Calculated properties

CoNiCu4 (space group R-3m) by DFT-PBEsol => ΔEf 0.62 eV per atom
Zn2PbSnTe4 (space group P2/m, monoclinic) by DFT-PBEsol => ΔEf -0.22 eV per atom
Ca3Ga4Al2 (space group C2/m, monoclinic) by DFT (LDA) (remark: doubtful: it includes the strain energy of another functional's geometry) => ΔEf -0.48 eV per atom
AuAg2Sn4 (space group C2/m) by SevenNet-0 (machine-learned potential) (remark: doubtful: it relaxed to a cell whose proportions differ from the given one's by over 8%) => ΔEf -0.09 eV per atom
Al3InGe4O14 (space group R-3m, rhombohedral) by hybrid DFT (HSE06) => ΔEf -1.97 eV per atom
CuZnO2 (space group P3m1, trigonal) by WC (remark: doubtful: it includes the strain energy of another functional's geometry) => ΔEf -0.90 eV per atom
La2IrPd (space group Amm2, orthorhombic) by PET-MAD-S 1.6 (machine-learned potential) => ΔEf -0.81 eV per atom
TiCoPtGa (space group I-4m2, tetragonal) by SCAN+rVV10 (remark: doubtful: it includes the strain energy of another functional's geometry) => ΔEf -0.80 eV per atom
Ca2MgTe2S (space group Immm, orthorhombic) by hybrid DFT (HSE06) => ΔEf -1.64 eV per atom
SrCuZnGe2 (space group P4/nmm, tetragonal) by DFT (LDA) (remark: doubtful: it includes the strain energy of another functional's geometry) => ΔEf -0.35 eV per atom
Zr2Sn (space group I4/mcm, tetragonal) by DFT-PBEsol => ΔEf -0.51 eV per atom
WIr5Al4 (space group P4/mmm, tetragonal) by rev-vdW-DF2 (remark: doubtful: it includes the strain energy of another functional's geometry) => ΔEf -0.73 eV per atom
Mg2CdZn2Se5 (space group R3m, rhombohedral) by hybrid DFT (HSE06) => ΔEf -1.05 eV per atom
MoPt (space group Pmma, orthorhombic) by hybrid DFT (HSE06) (remark: doubtful: it includes the strain energy of another functional's geometry) => ΔEf -0.37 eV per atom
Sb3Se4 (space group R-3m, rhombohedral) by rVV10 => ΔEf -0.18 eV per atom
Mg3AuZn2 (space group P4/mmm, tetragonal) by DFT (r2SCAN) => ΔEf -0.26 eV per atom
Ta4CN3 (space group P-6m2) by PET-MAD-S 1.6 (machine-learned potential) => ΔEf -1.15 eV per atom
Ti2Co3Si (space group P6_3/mmc, hexagonal) by DFT-PBEsol => ΔEf -0.67 eV per atom
BeZnTeS (space group Cm, monoclinic) by DFT (r2SCAN) (remark: doubtful: it includes the strain energy of another functional's geometry) => ΔEf -0.72 eV per atom
Ti6C3S2 (space group C2/m, monoclinic) by hybrid DFT (HSE06) => ΔEf -1.20 eV per atom
Ga2Al5N7 (space group Imm2, orthorhombic) by hybrid DFT (HSE06) (remark: doubtful: it includes the strain energy of another functional's geometry) => ΔEf -1.22 eV per atom
Pt3SeTe5 (space group P31m, trigonal) by PET-OMAD-S (machine-learned potential) => ΔEf -0.38 eV per atom
TiAu8 (space group I4/mmm, tetragonal) by DFT-PBEsol => ΔEf -0.12 eV per atom
Ag8SbAs2 (space group C2/m, monoclinic) by PET-MAD-S 1.6 (machine-learned potential) => ΔEf 0.13 eV per atom
SrScP (space group P4/nmm, tetragonal) by DFT-PBEsol => ΔEf -0.96 eV per atom
Mg3Rh2Cu (space group P4/mmm, tetragonal) by optB88-vdW (remark: doubtful: it includes the strain energy of another functional's geometry) => ΔEf -0.42 eV per atom
Ca2Y4Ag3 (space group Amm2) by PET-OMat-S (machine-learned potential) => ΔEf -0.13 eV per atom
GeRhTe3 (space group R-3, rhombohedral) by rVV10 (remark: doubtful: it relaxed to a cell whose proportions differ from the given one's by over 8%) => ΔEf -0.22 eV per atom
Cd2Hg2S2SeTe (space group Amm2, orthorhombic) by DFT-PBEsol => ΔEf -0.33 eV per atom
Lu4Te3S3O (space group C2, monoclinic) by DFT (r2SCAN) => ΔEf -2.03 eV per atom
Ni5GaSe2 (space group I4/mmm, tetragonal), nanosheet, 1 monolayer by rVV10 => ΔEf -0.24 eV per atom
K4InBr4Cl (space group I4/m) by r2SCAN+D3(BJ) (remark: doubtful: it includes the strain energy of another functional's geometry) => ΔEf -1.90 eV per atom